Simulation summary

1. Y<sub>2</sub>Pt<sub>6</sub>Si in #12, (110)-oriented surface, 9.5 Å thin film: PBEsol N(E) within ~0.2 eV of E<sub>F</sub> 0.494 states/eV per atom
2. TiZnGa, (11-20)-oriented film, about 8 Å thick, with aluminum in place of the outermost gallium: HSE06 N(E) within ~0.2 eV of E<sub>F</sub> 0.446 states/eV per atom
3. AuAg4Al in Cmmm: HSE06 N(E) within ~0.2 eV of E<sub>F</sub> 0.234 states/eV per atom
4. MgPd<sub>5</sub>Ag<sub>4</sub> in #123, (110)-oriented surface, 4.5 Å thin film: r2SCAN N(E) within ~0.2 eV of E<sub>F</sub> 0.446 states/eV per atom
5. CaNbRh<sub>2</sub> in #123, (110)-oriented surface, 11.1 Å thin film: r2SCAN+D3(BJ) N(E) within ~0.2 eV of E<sub>F</sub> 0.674 states/eV per atom
6. HfVGa in P4/nmm: r2SCAN-L N(E) within ~0.2 eV of E<sub>F</sub> 0.835 states/eV per atom
7. Pd2Te in I4/mmm, (001) surface, 12.3 Å film: PBEsol N(E) within ~0.2 eV of E<sub>F</sub> 0.526 states/eV per atom
8. Zr4Ag in I4/mmm, (101) surface, 9.4 Å film: MS-PBEl N(E) within ~0.2 eV of E<sub>F</sub> 1.187 states/eV per atom
9. Mg<sub>2</sub>ZrRh in #139: LDA N(E) within ~0.2 eV of E<sub>F</sub> 0.562 states/eV per atom
10. Sc<sub>2</sub>In<sub>2</sub>S in #166, (11-20)-oriented surface, 7.0 Å thin film: HSE06 (remark: doubtful) N(E) within ~0.2 eV of E<sub>F</sub> 0.453 states/eV per atom
11. YGa<sub>3</sub> in #166, (10-11)-oriented surface, 10.4 Å thin film: vdW-DF3-opt2 N(E) within ~0.2 eV of E<sub>F</sub> 0.426 states/eV per atom
12. CaY2Te3 in Immm, (010) surface, 12.2 Å film: mBEEF N(E) within ~0.2 eV of E<sub>F</sub> 0.511 states/eV per atom
13. Ag<sub>2</sub>Zn<sub>8</sub>Ga in #12, (100)-oriented surface, 20.1 Å thin film: r2SCAN (remark: doubtful) N(E) within ~0.2 eV of E<sub>F</sub> 0.265 states/eV per atom
14. ScTi<sub>2</sub>Fe<sub>3</sub> in #123, (110)-oriented surface, 12.5 Å thin film: PBEsol N(E) within ~0.2 eV of E<sub>F</sub> 0.902 states/eV per atom, DOS spin polarization near E<sub>F</sub> -32.85 %, highest spin magnetic moment among all atomic sites 1.555 μB
15. Zr<sub>5</sub>GaSn<sub>2</sub> in #140, (100)-oriented surface, 11.1 Å thin film: r2SCAN+SOC N(E) within ~0.2 eV of E<sub>F</sub> 1.015 states/eV per atom
16. AuZn<sub>2</sub>Ga in #123, (110)-oriented surface, 12.3 Å thin film: r2SCAN+SOC N(E) within ~0.2 eV of E<sub>F</sub> 0.249 states/eV per atom
17. Sr2IrAuIn4 in Amm2: r2SCAN N(E) within ~0.2 eV of E<sub>F</sub> 0.477 states/eV per atom
18. Ca2Cu2Ga in Immm, (100) surface, 8.5 Å film: r2SCAN (remark: doubtful) N(E) within ~0.2 eV of E<sub>F</sub> 0.441 states/eV per atom
19. Ti2IrGe2 in C2/m, (001) surface, 8.4 Å film: PBEsol N(E) within ~0.2 eV of E<sub>F</sub> 0.639 states/eV per atom
20. YScPt<sub>2</sub> in #225, (110)-oriented surface, 9.5 Å thin film: HSE06 N(E) within ~0.2 eV of E<sub>F</sub> 0.471 states/eV per atom
21. Mg2LaAs2 in P-3m1, (10-11) surface, 10.0 Å film: PBEsol N(E) within ~0.2 eV of E<sub>F</sub> 0.470 states/eV per atom
22. HgSnBi<sub>2</sub> in #166, (11-20)-oriented surface, 4.4 Å thin film: r2SCAN+rVV10 N(E) within ~0.2 eV of E<sub>F</sub> 0.150 states/eV per atom
23. Ti<sub>3</sub>CoZn<sub>2</sub> in #123, (110)-oriented surface, 8.5 Å thin film: r2SCAN N(E) within ~0.2 eV of E<sub>F</sub> 0.605 states/eV per atom, DOS spin polarization near E<sub>F</sub> 9.53 %, highest spin magnetic moment among all atomic sites 1.600 μB
24. Zr5TiZn4 in P4/mmm, (110) surface, 4.6 Å film: HSE06 N(E) within ~0.2 eV of E<sub>F</sub> 0.598 states/eV per atom
25. Hf2Au3Cu in P4mm, (110) surface, 9.8 Å film: optB88-vdW (remark: doubtful) N(E) within ~0.2 eV of E<sub>F</sub> 0.358 states/eV per atom
26. Mg3RhCu2 in P-3m1, (10-10) surface, 7.6 Å film: PBEsol N(E) within ~0.2 eV of E<sub>F</sub> 0.379 states/eV per atom
27. Mg3TiRh4 in R-3m: PBEsol N(E) within ~0.2 eV of E<sub>F</sub> 0.411 states/eV per atom
28. Sc6MoAs2 in P-62m: r2SCAN N(E) within ~0.2 eV of E<sub>F</sub> 0.578 states/eV per atom
29. Ba<sub>2</sub>ZnIn in #225, (110)-oriented surface, 11.6 Å thin film: HSE06 N(E) within ~0.2 eV of E<sub>F</sub> 0.715 states/eV per atom
30. ZnInF<sub>6</sub> in #148, (11-20)-oriented surface, 5.3 Å thin film: PBEsol N(E) within ~0.2 eV of E<sub>F</sub> 1.149 states/eV per atom
31. CoCu<sub>2</sub>Al<sub>4</sub> in #8, (010)-oriented surface, 5.5 Å thin film: r2SCAN N(E) within ~0.2 eV of E<sub>F</sub> 0.383 states/eV per atom, DOS spin polarization near E<sub>F</sub> -8.05 %, highest spin magnetic moment among all atomic sites 1.636 μB
32. Co<sub>3</sub>Al<sub>2</sub>Si in #123, (110)-oriented surface, 7.9 Å thin film: HSE06 N(E) within ~0.2 eV of E<sub>F</sub> 0.245 states/eV per atom, DOS spin polarization near E<sub>F</sub> 38.59 %, highest spin magnetic moment among all atomic sites 1.731 μB